DFT results

compound & symmetry & theory & remark & energy of mixing from Lu4Te3S4 and Lu4Te3O4 in the C2/m structure [meV/atom] \\
\hline
Lu4Te3S2O2 & C2 & MACE-MPA-0 (machine-learned potential) & doubtful: the cell and its end members may not have kept one structure & 119.8 \\
Lu4 O3 S1 Te3 & C2 & r²SCAN & doubtful: the cell and its end members may not have kept one structure & 60.19 \\
Lu4 O1 S3 Te3 & C2 & GGA-PBEsol & doubtful: the cell and its end members may not have kept one structure & 71.55 \\